Simulation summary

At the isotropic Eliashberg theory in PBEsol level, BaAu₂ (P6/mmm, #191) shows a superconducting Tc within the isotropic approximation to Eliashberg theory of 0.0 K.